Computed values

SnS2(1L)/In2Te3(1L) stack (polar In2Te3, α-In2Se3 prototype), 2×2/√3×√3 stacking, 30° rotation, mismatch taken up by the polar layer, its sixfold-coordinated side facing SnS2 and its dipole pointing away
functional: rev-vdW-DF2
remark: not checked against measurements; rough, as the gap is nearly or fully closed
electrostatic potential step (vacuum above minus below): -0.982 V

monolayer of NbOI2-structured TaOClBr with its Cl above and its Br below, relaxed from a polar initial structure
functional: HSE06 on r²SCAN+rVV10 geometries
remark: not checked against measurements; it has no polar well
electrostatic potential step (vacuum above minus below): -0.447 V